| Compound | System | Functional | Remark | Result |
|---|---|---|---|---|
| N segregant at the Ta-terminated Mo(110)/WC-type TaN(0001) coincidence interface | one solute atom per 1.05 nm², matched at 15:14 surface cells, rotated by 0.4°, TaN strained by 1.4% and -0.7% | GGA-PBEsol | not checked against measurements; an idealized interface, with no sites tried inside the TaN | solute binding energy at the most stable site relative to an interstitial site in bulk Mo, negative if bound -2.31 eV |
| SiH4* on Si-terminated CoSi2(111) | - | detailed balance with unit sticking on rev-vdW-DF2 | this method missed its lab check on binding energies; an adsorbed state has a lower form, perhaps behind a barrier | log10(k_des/s⁻¹) at 200 °C 11.8; log10(k_des/s⁻¹) at 300 °C 12.0; log10(k_des/s⁻¹) at 400 °C 12.1 |
| splitting of surface-bound HBr into surface-bound Br and H atoms on (10-11)-oriented, Si-terminated hexagonal MoSi2 | - | harmonic transition-state theory on r²SCAN+rVV10//rev-vdW-DF2 | the same calculation in rev-vdW-DF2 missed its lab check on barriers | lg(k_fwd/s⁻¹) at 200 °C 11.7; lg(k_fwd/s⁻¹) at 300 °C 11.7; lg(k_fwd/s⁻¹) at 400 °C 11.7; log10 of the reactive sticking coefficient at 300 °C -0.4 |
| W(110) at a terrace loading of 3.5 I/nm² | etch step *WI + *I → WI2(g) (the W is an adatom, and takes I from the terrace), 1.13 nm² cell | r²SCAN+rVV10 | another form of the site takes a further ligand with no barrier | ZPVE correction to the reaction barrier -0.01 eV |
| BuNH2 adsorbed on hydroxylated α-Al2O3(0001), with 15.3 bridging OH per nm² | coverage 0.73 per nm², intact | rev-vdW-DF2//r²SCAN+rVV10 | not checked against measurements | E_ads (negative for stable adsorption) -0.70 eV |
| O vacancy with 2 neighboring O replaced by 2 N, near the a-HfO2/a-In2O3 interface | 5.4 Å into the amorphous HfO2 from interface 1 | HISS | one site in one model; one charge is only metastable; a nearby site is lower; a lower state of another sort isn't counted; the defect moves or rebonds away from this site; includes a wider rearrangement of the stack; an unsure charge correction; the same calculation in HSE06 missed its lab check | (+4/+3) charge transition level above the VBM of amorphous In2O3 3.17 eV |
| amorphous InGaZnO4 with 6.9×10¹⁴ OH/cm² | reaction O-H* + Hf(NMe2)4 → O-Hf(NMe2)3* + HNMe2 (Hf(NMe2)4 = tetrakis(dimethylamido)hafnium) at a full inhibitor layer of (dimethylamino)trimethylsilane (bound by SiMe3(NMe2) + H* → SiC3H9* + C2H7N; 3.4 per nm²), less one molecule per cell,, 1.16 nm² cell | optB88-vdW//r²SCAN+rVV10 | not checked against measurements; one patch of a glass that a learned potential made; the slab has a lower form | ETS − E(separated reactants) 0.13 eV; activation barrier from the adsorbed state 1.20 eV; transition-state energy difference between the inhibited and uninhibited surfaces (inhibited − uninhibited, each at its best site) 2.13 eV; adsorbed-product state energy with respect to the isolated reactants -0.57 eV; ΔE_rxn (separated reactants → separated products) -0.58 eV |
| gas-phase electron-impact dissociative ionization MoCl2(CO)2 + e⁻ → CO⁺ + MoCl2(CO) + 2e⁻ | - | ωB97M-V//ωB97X-D3(BJ) | not checked against measurements; a ground state's spin is unsure | thermodynamic threshold energy at 0 K 15.77 eV |